Computed values

According to transition-state theory on rev-vdW-DF2//r2SCAN+rVV10 (no better than guessing on published processes), the initial uptake of MoCl5 after the inhibitor aniline (100 Pa; a layer with a one-molecule gap in each cell wherever it stays) on bare Mo(110) versus amorphous SiO2 with 4.1 Si-CH3 per nm² (precursor at 10 Pa) (remark: this method missed its lab check on sticking probabilities; first steps on ideal surfaces, not a film's selectivity; one patch of a glass that a learned potential made; the limits are for a further step that takes 1 s or no time; the slab may have a lower form; this approach missed its lab check on selectivity; uptake on Mo(110) may be too high; uptake on methylated SiO2 is rough) has a lower limit of log10 of the uptake rate on Mo(110) over that on methylated SiO2 (250 °C) of 18.9, a lower limit of log10 of the uptake rate on Mo(110) over that on methylated SiO2 (400 °C) of 15.8, a lower limit of log10 of the uptake rate on Mo(110) over that on methylated SiO2 (550 °C) of 13.8, a upper limit of log10 of the uptake rate on Mo(110) over that on methylated SiO2 (250 °C) of 22.2, a upper limit of log10 of the uptake rate on Mo(110) over that on methylated SiO2 (400 °C) of 18.4 and a upper limit of log10 of the uptake rate on Mo(110) over that on methylated SiO2 (550 °C) of 16.0.